Simulation summary

At the BLYP level, Fe₂NiPt₅ (I4/mmm) (remark: doubtful: it includes the strain energy of another functional's geometry) shows a mixing energy relative to FeNi₃ and FePt₃ in the Pm3̄m structure of -15.54 meV/atom.